Simulation summary

| compound | symmetry | theory | remark | energy of mixing ΔE$_{mix}$ (reference states: Mg$_2$NF and Mg$_2$NH, both in space group Fd$\bar{3}$m) [meV/atom] |
|---|---|---|---|---|
| Mg$_8$N$_4$H$_3$F | R$\bar{3}$m, No. 166 | WC | doubtful: it includes the strain energy of another functional's geometry | 3.852 |
| Mg$_8$N$_4$HF$_3$ | R$\bar{3}$m, No. 166 | r²SCAN | doubtful: the cell and its end members may not have kept one structure | 2.069 |